1. FeCuSi in Cmcm: PBEsol volume 11 Å3/atom
2. BaYCuS2Te in Cmcm: PBEsol volume 26 Å3/atom
3. ordered Cu2HgSi0.5Ge0.5S2Se2 in P1, -0.8% (010) biaxial strain: PBEsol volume 21 Å3/atom
4. BaNiCu2 in R3m, -2% (0001) biaxial strain: PBEsol volume 19 Å3/atom
5. Nb2PtAl3 in P6_3/mmc: PBEsol volume 15 Å3/atom
6. CrFe5Cu2 in I4/mmm: MACE-MPA-0 (machine-learned potential) volume 12 Å3/atom
7. Rb2SiSb2 in Ibam, +0.5% (010) biaxial strain: r2SCAN+D3(BJ)-ATM volume 39 Å3/atom
8. InGa3As2P2 in Pmm2: PET-OMat-S (machine-learned potential) volume 24 Å3/atom